First-principles data

formula & space group & case & functional & remark & result & experiment \\
\hline
rhombohedral Bi$_2$SSe$_2$ & R3m & - & HSE06+D3(BJ) & - & calculated smallest valence-to-conduction band gap at the same k-point 0.927 eV & - \\
cubic SiF$_4$ & I$\bar{4}$3m & - & RS-DDH & - & calculated smallest valence-to-conduction band gap at the same k-point 15.34 eV & - \\
rhombohedral Pb$_7$S$_5$Se$_2$ & R$\bar{3}$m & P = 2 GPa & PBEsol & doubtful: the gap is so narrow that the bands may be crossed or inverted & calculated smallest valence-to-conduction band gap at the same k-point 0.059 eV & - \\
rhombohedral PbCdTe$_2$ & R3m & - & HSE03 & - & calculated smallest valence-to-conduction band gap at the same k-point 1.833 eV & - \\
tetragonal CdSn$_4$Se$_5$ & I4/m & (001) in-plane biaxial strain of +0.75% & HSE06 & - & calculated smallest valence-to-conduction band gap at the same k-point 0.389 eV & - \\
rhombohedral Pb$_5$SnZnSe$_7$ & R3m & - & LDA & - & calculated smallest valence-to-conduction band gap at the same k-point 0.744 eV & - \\
orthorhombic Sc$_2$Te$_3$ & Fddd & (100) in-plane biaxial strain of +1.5% & vdW-DF2 & - & calculated smallest valence-to-conduction band gap at the same k-point 0.306 eV & - \\
rhombohedral La$_3$Au$_3$AsP$_2$H$_3$ & R3 & - & WC & - & calculated smallest valence-to-conduction band gap at the same k-point 0.413 eV & - \\
Ca2GeS4 & P21/m & +2.4% uniaxial strain along [001], other dimensions held & HSE06 & - & calculated smallest valence-to-conduction band gap at the same k-point 3.383 eV; strain energy E$_s$ 3.219 meV atom⁻¹; uniaxial stress σ (positive in tension) 1.851 GPa & - \\
monoclinic ordered Rb$_{1.5}$Na$_{0.5}$AuSb & Pm & - & r²SCAN & - & calculated smallest valence-to-conduction band gap at the same k-point 1.095 eV & - \\
triclinic C$_5$H$_{13}$N$_3$O$_3$ & P$\bar{1}$ & (001) in-plane biaxial strain of -2% & HSE06+D3(BJ) & - & calculated smallest valence-to-conduction band gap at the same k-point 5.808 eV; strain energy E$_s$ 0.985 meV atom⁻¹; mean biaxial stress (tension positive) -0.811 GPa & - \\
orthorhombic ZnSiP$_2$ & Aem2 & - & evGW0@r2SCAN & - & calculated smallest valence-to-conduction band gap at the same k-point 1.005 eV & ZnSiP2 (I-42d): smallest direct gap 2.96 eV (300 K, electroreflectance) \\
Zn3SSeTe & Imm2 & -3% uniaxial strain along [010] & HSE06@PBE & - & calculated smallest valence-to-conduction band gap at the same k-point 1.794 eV & - \\
monoclinic C$_2$H$_6$Cd & P2$_1$/c & - & optB86b-vdW & - & calculated smallest valence-to-conduction band gap at the same k-point 3.830 eV & - \\
geikielite (MgTiO$_3$) & - & - & mBJ & - & calculated smallest valence-to-conduction band gap at the same k-point 4.658 eV & band gap 3.7 eV (298 K) \\
cubic MgMo$_5$Te$_8$ & F$\bar{4}$3m & - & AM05 & doubtful: the gap is so narrow that the bands may be crossed or inverted & calculated smallest valence-to-conduction band gap at the same k-point 0.160 eV & - \\
α-H$_2$O$_4$U & - & - & DSH & - & calculated smallest valence-to-conduction band gap at the same k-point 5.968 eV & - \\
trigonal ordered BaAl$_{0.5}$Ga$_{0.5}$SnH & P3m1 & - & DSH & - & calculated smallest valence-to-conduction band gap at the same k-point 1.048 eV & - \\
double perovskite Ba$_2$MgWO$_6$ & - & - & TASK & - & calculated smallest valence-to-conduction band gap at the same k-point 3.836 eV & - \\
monoclinic ordered Cd$_{0.625}$Mg$_{0.375}$S$_{0.875}$Te$_{0.125}$ & Cm & - & CAM-B3LYP & - & calculated smallest valence-to-conduction band gap at the same k-point 5.025 eV & - \\
hexagonal Ag$_2$PbGeO$_4$ & P$\bar{6}$m2 & - & HSE06@PBE & - & calculated smallest valence-to-conduction band gap at the same k-point 2.359 eV & - \\
triclinic C$_{18}$H$_{12}$F$_4$ & P$\bar{1}$ & - & HSE06+D3(BJ) & - & calculated smallest valence-to-conduction band gap at the same k-point 2.315 eV & - \\
rhombohedral BaBi$_2$Ga$_2$O$_7$ & R32 & at the lattice parameters of BaBi$_2$Al$_2$O$_7$ & HSE06 & - & calculated smallest valence-to-conduction band gap at the same k-point 4.625 eV & - \\
monoclinic C$_6$N$_4$ & P2$_1$/c & ε$_{biax}$ = +1.6% in the (010) plane, all other strains zero & LDA & - & calculated smallest valence-to-conduction band gap at the same k-point 2.116 eV & - \\